TASK predicts that YZn2Ga2 in #129 has a theoretical band gap of 0.00 eV.
HSE gives LaSc2Si in Cmcm a theoretical band gap of 0.00 eV.